Computed values

According to DFT-r2SCAN, Zn2InGa3O8 (R-3m) has a ρ of 6.339 g cm⁻³, an average nearest-neighbor distance ⟨dNN⟩ of 2.000 Å, a cell parameter a of 5.946 Å, a c lattice constant of 14.96 Å and an average distance from the In site to its 6 nearest neighbors of 2.133 Å.

At the DFT-r2SCAN level, Co6Zn3Si2Ge (Cmmm) shows a ρ of 8.521 g cm⁻³, an average nearest-neighbor distance ⟨dNN⟩ of 2.373 Å, a cell parameter a of 3.912 Å, a unit cell dimension b of 11.76 Å, a c lattice constant of 5.749 Å and an average distance d_avg from Si to the 8 nearest atoms of 2.352 Å.

At the DFT-r2SCAN level, TlGaCl6 (R-3) shows a ρ of 4.244 g cm⁻³, an average nearest-neighbor distance ⟨dNN⟩ of 2.411 Å, a cell parameter a of 6.228 Å, a c lattice constant of 17.01 Å and an average distance between each Cl atom and its closest neighbour of 2.379 Å.

Experiment gives ZrS2 (P-3m1) a density of 3.81 g/cm³. At the rVV10 level, zirconium disulfide (R-3m) shows a ρ of 3.696 g cm⁻³, an average nearest-neighbor distance ⟨dNN⟩ of 2.588 Å, a cell parameter a of 3.705 Å, a c lattice constant of 52.84 Å and an average distance from the Zr site to its 6 nearest neighbors of 2.588 Å.

According to DFT-r2SCAN, CdPbP2 (I-42d) has a ρ of 5.848 g cm⁻³, an average nearest-neighbor distance ⟨dNN⟩ of 2.590 Å, a cell parameter a of 6.016 Å, a c lattice constant of 11.97 Å and an average distance from the Pb site to its 4 nearest neighbors of 2.623 Å.

According to r2SCAN+D3(BJ), Lu2S2BrI (Pmm2) has a ρ of 5.725 g cm⁻³, an average nearest-neighbor distance ⟨dNN⟩ of 2.719 Å, a cell parameter a of 3.993 Å, a unit cell dimension b of 5.247 Å, a c lattice constant of 8.595 Å and an average distance from the Lu site to its 6 nearest neighbors of 2.729 Å.

According to rVV10, CeHCl2 (P63/mmc) has a ρ of 4.019 g cm⁻³, an average nearest-neighbor distance ⟨dNN⟩ of 2.609 Å, a cell parameter a of 3.985 Å, a c lattice constant of 12.74 Å and an average distance from the Ce site to its 3 nearest neighbors of 2.301 Å.

At the DFT-HSE06 level, Rb2NaInCl6 (Fm-3m) shows a ρ of 2.976 g cm⁻³, an average nearest-neighbor distance ⟨dNN⟩ of 2.779 Å, a cell parameter a of 10.52 Å and an average distance from the In site to its 6 nearest neighbors of 2.516 Å.

At the DFT-HSE06 level, Sc2SnO5 (Cmc21) shows a ρ of 5.085 g cm⁻³, an average nearest-neighbor distance ⟨dNN⟩ of 2.061 Å, a cell parameter a of 14.36 Å, a unit cell dimension b of 5.034 Å, a c lattice constant of 5.213 Å and an average distance from the Sn site to its 4 nearest neighbors of 2.077 Å.

At the DFT-r2SCAN level, Y2Au2Sn (Immm) shows a ρ of 9.687 g cm⁻³, an average nearest-neighbor distance ⟨dNN⟩ of 2.898 Å, a cell parameter a of 4.283 Å, a unit cell dimension b of 6.439 Å, a c lattice constant of 8.585 Å and an average distance from the Au site to its 10 nearest neighbors of 3.074 Å.

According to DFT-r2SCAN, ScHfRuCu (F-43m) has a ρ of 9.638 g cm⁻³, an average nearest-neighbor distance ⟨dNN⟩ of 2.790 Å, a cell parameter a of 6.443 Å and an average distance from the Cu site to its 8 nearest neighbors of 2.790 Å.

In experiments on Ag2S (argentite/acanthite), the density is 7.3 g/cm³. At the rVV10 level, silver sulphide (C2/m) shows a ρ of 6.762 g cm⁻³, an average nearest-neighbor distance ⟨dNN⟩ of 2.584 Å and an average distance d_avg from Ag to the 6 nearest atoms of 2.797 Å.

At the DFT-r2SCAN level, Al2GeS (I-42d) shows a ρ of 3.009 g cm⁻³, an average nearest-neighbor distance ⟨dNN⟩ of 2.420 Å, a cell parameter a of 5.563 Å, a c lattice constant of 11.32 Å and an average distance from the Al site to its 4 nearest neighbors of 2.423 Å.

According to DFT-HSE06, BiSbTi4O11 (Cm) has a ρ of 5.647 g cm⁻³, an average nearest-neighbor distance ⟨dNN⟩ of 1.912 Å, a cell parameter a of 14.80 Å, a unit cell dimension b of 3.737 Å, a c lattice constant of 10.17 Å and a β (conventional cell) of 133.1 °.

According to DFT-r2SCAN, NiPdIn4 (P4/mmm) has a ρ of 8.361 g cm⁻³, an average nearest-neighbor distance ⟨dNN⟩ of 2.697 Å, a cell parameter a of 4.435 Å, a c lattice constant of 6.305 Å and an average distance from the Pd site to its 8 nearest neighbors of 2.757 Å.

According to DFT-r2SCAN, AsTaO4 (Cmc21) has a ρ of 6.791 g cm⁻³, an average nearest-neighbor distance ⟨dNN⟩ of 1.883 Å, a cell parameter a of 3.897 Å, a unit cell dimension b of 14.37 Å, a c lattice constant of 5.586 Å and an average distance from the As site to its 6 nearest neighbors of 2.319 Å.